formula & space group & system & method & remark & result \\
\hline
Hf(NMe2)4 adsorbed on β-Si3N4(0001) with 6.0 F and 6.0 NH per nm² & - & associative (non-dissociative) adsorption at 0.67 nm⁻² & r2SCAN+rVV10 & - & deformation energy of the surface 0.01 eV; molecular deformation energy on adsorption 0.03 eV; interaction energy between the distorted adsorbate and distorted surface -0.74 eV; dispersion component of the adsorption energy from the nonlocal correlation functional -0.55 eV \\
product complex of the gas-phase silylation Pt(MeCp)(CH3)3 + SiH4 → Pt(SiH3)(CH3)3 + MeCpH & - & singlet; MeCpH: 1-methylcyclopentadiene & ωB97M-V//ωB97X-D3(BJ) & not checked against measurements & enthalpy minus the summed enthalpies of the isolated reactants, all at 298 K -18.8 kJ/mol \\
organosilicate glass (SiCOH) with 25% of its bridges as Si-CH$_{2}$-Si (Si$_{32}$C$_{16}$O$_{48}$H$_{32}$ model) & - & reaction Si-O + H2O → Si-OH + H-O of one molecule with one Si-O bond, state: pre-reaction complex, site: one bond selected for low TS energy, length: 1.63 Å, attacked Si neighbours: 4 O, leaving O neighbours: 2 Si, bond angle at leaving O: 134° & r2SCAN+rVV10 & the glass is a bond-switching model & Si–O distance (attacked atom to leaving atom) 1.63 Å; distance from the molecule-derived O to the attacked Si site 4.08 Å; distance between the attacking molecule's oxygen and the transferring hydrogen 0.97 Å; distance of the transferred hydrogen atom from the leaving oxygen atom 2.73 Å \\
MgO & Fm-3m & N on O's site, neutral, 1 unpaired electron, 1e20 defects/cm³ & r2SCAN + T-matrix and Boltzmann transport & this method missed its lab check; leaves out scattering by the defect's spin or reorientation; the change in the bonds probably reaches beyond the atoms calculated & κ$_{L}$ (300 K, boundary MFP 20 nm) 17.7 W/m-K; κ$_{L}$ (300 K, boundary MFP 100 nm) 27.6 W/m-K; κ$_{L}$ (300 K, boundary MFP 1000 nm) 36.4 W/m-K \\